{"formula": "AlCuTe₂", "sg": "I4̄2d", "xc": "HSE06 with spin-orbit coupling where it matters, averaged at 300 K, over all directions", "mean hole mass in HSE06 [mₑ]": 0.50}